According to DFT-PBEsol, a foreign W atom on the (0001) crystal face of hexagonal Ru (space group P63/mmc, No. 194) (unreconstructed, with the B step (close-packed, with a triangular microfacet), on the vicinal (01-19) surface with terraces 10.5 Å wide on average, between A and B steps in turn, one W per 8.1 Å of step, with W in place of a top-layer Ru atom at the step's foot) has a magnetic moment on the W atom of 0.0 μB.